crystal & symmetry & method & remark & formation energy per atom [eV per atom] \\
\hline
terbium manganese nickel boride Tb3MnNiB6 & P6_3/m & PBE & - & -0.27 \\
ordered Mg0.75Zn0.25S & Cmmm & r2SCAN & - & -1.43 \\
Cd3ZnO4 & P1 & PBE & doubtful: the cells may differ in a second way, such as a distortion that only some of them made, so their differences needn't come from the stated change & -1.05 \\
NbPF & P-6m2 & r2SCAN & doubtful: it includes the strain energy of another functional's geometry & -1.11 \\